Simulation summary

| Formula | Space group | Functional | Remark | Result |
|---|---|---|---|---|
| GaCuLaGe2 | I-4m2, #119 | r2SCAN | - | abs(C_Q) for Cu 9.96 MHz; frequency of the uppermost Cu NQR line 4.98 MHz; V_zz(Ga) -0.78 ×10²¹ V/m²; asymmetry parameter η of the Ga EFG tensor 0.00; abs(C_Q) for Ga 3.22 MHz; frequency of the uppermost Ga NQR line 1.61 MHz |
| Au4Pd4Sc | I4/mmm, #139 | r2SCAN | metallic, and in good metals electrons carry most of the heat | bulk-to-shear modulus ratio 3.14; v_l 4.02 km s⁻¹; transverse sound velocity 1.90 km s⁻¹; Debye velocity 2.14 km s⁻¹; characteristic Debye temperature Θ 251 K; amorphous limit of the lattice thermal conductivity 0.68 W/(m·K) |
| Ga4Pt2Ca3 | C2/m, #12 | r2SCAN | - | atomic volume 21 A^3/atom |
| DyCaCsCl6 | P312, #149 | r2SCAN+rVV10 | - | m_h* (ab plane) 6.8 m0; hole mass parallel to the c-axis 8.2 m0 |